Within HSE06, K2HBO2 (Cmc21) is found to have a computed band gap of 6.17 eV.